## CH2CCH/Co(0001)
rev-vdW-DF2 results
minimum bond length from adsorbed-species carbon to surface cobalt: 1.99 Å
longest intra-adsorbate C-H bond length: 1.10 Å
longest C-C bond length in the adsorbate: 1.42 Å

## CH3CHC on the mixed aluminum/cobalt-terminated CoAl (110) surface
rev-vdW-DF2 results
minimum bond length from adsorbed-species carbon to surface cobalt: 1.77 Å
minimum bond length from adsorbed-species carbon to surface aluminum: 2.41 Å
longest C-C bond length in the adsorbate: 1.51 Å
adsorbate C–H bond length: 1.10 Å